hexagonal perovskite BaNiO₃ (+1.5% biaxial strain in the (10-10) plane) was studied in optB86b-vdW, where its energy relative to the unstrained cell equals 3.376 meV/atom and its mean in-plane stress, positive in tension equals 3.062 GPa.
Within r²SCAN+D3(BJ), Al₃InO₄Cl₄ in Fmm2 is found to have a mean distance from Al to its 6 nearest neighbours of 2.072 Å.